DFT results

AlAs (F-43m), Be on Al's site at the As core of the perfect 60° dislocation, Burgers vector 1/2⟨110⟩, line along ⟨110⟩, glide plane (111), core structure: glide set, with a 5/7 ring and a single period, one defect per 16.1 Å of line; dielectric-dependent r²SCAN hybrid on r²SCAN geometries (remark: the same calculation in r2SCAN missed its lab check in Si; includes the potential of a charged line, which depends on the cell); binding energy to the dislocation (positive if they attract, Fermi level at mid-gap, charge +1 at the core and -1 in the bulk) 0.16 eV